{"formula": "Co3NiSi8", "sg": "I4/mmm, No. 139", "case": "biaxially strained by -1% in the (001) plane", "xc": "GFN1-xTB (tight binding)", "average volume per atom [Å³/atom]": 13.8}